Simulation summary

Compound & Symmetry & expt. & Theory & Shear modulus μ [GPa] & Young's modulus [GPa] \\
\hline
monoclinic Tl2ZrO3 & P21/m & - & r2SCAN & 9 & 23 \\
tetragonal Cu3SnTe4 & I-42m & - & r2SCAN+rVV10 & 20 & 54 \\
Aurivillius-phase strontium bismuth niobate & Cmc21 & - & r2SCAN & 55 & 131 \\
rock-salt zinc oxide & - & ZnO (P63mc): Young's modulus 123 GPa; ZnO (zincite, P63mc): shear modulus 46.8 GPa (single crystal, 298 K) & r2SCAN+rVV10 & 78 & 206 \\
Tm2Co2Al & Immm & - & r2SCAN & 37 & 99 \\
orthorhombic ScTi4N5 & Immm & - & r2SCAN & 195 & 473 \\
Sr4Al6O12Te & I-43m & - & r2SCAN & 39 & 101 \\
monoclinic Sr5Ga6O14 & P21/c & - & r2SCAN & 37 & 100 \\